Simulation summary

- GaInO3 in P6_3/mmc, No. 194, (0001)-plane biaxial strain: -1.6%: DFT (PBE) electron effective mass 0.19 m_0
- Sr2ZnN2 in I4/mmm, +2% biaxial strain in the (100) plane: DFT-LDA electron effective mass 0.31 m_0
- cubic perovskite caesium germanium bromide: r2SCAN meta-GGA electron effective mass 0.13 m_0
- lanthanum oxyselenide in P-3m1, No. 164, +2% [0001] uniaxial strain, lateral dimensions fixed: TPSS (remark: doubtful) electron effective mass 0.86 m_0
- Mg3SSeTe in P3m1, No. 156: DFT-LDA electron effective mass 0.20 m_0
- ordered WSe0.25S1.75 in Cm, No. 8, -3.6% (100) biaxial strain, out-of-plane dimension fixed: DFT (PBE) (remark: doubtful) electron effective mass 0.39 m_0
- cubic antiperovskite Na3OCl, (111)-plane biaxial strain: -2%: DFT (PBEsol) electron effective mass 0.35 m_0
- ScLaB2S6 in R-3, No. 148: r2SCAN meta-GGA electron effective mass 1.06 m_0
- ordered PbZr0.5Ti0.5O3 in I4/m, No. 87: DFT (PBEsol) (remark: doubtful) electron effective mass 0.78 m_0
- Ti2PbSrO6 in P4/mmm, No. 123, constrained to the SrPbSn2O6 lattice: r2SCAN meta-GGA (remark: doubtful) electron effective mass 0.74 m_0
- ordered In0.2Ga0.8P in R3m, No. 160, at 0.5 gigapascals: DFT (PBEsol) (remark: doubtful: the result may have an error that comes from the set-up or the analysis) electron effective mass 0.14 m_0
- AlGa2PAs2 in I-4m2, No. 119: TPSS electron effective mass 0.09 m_0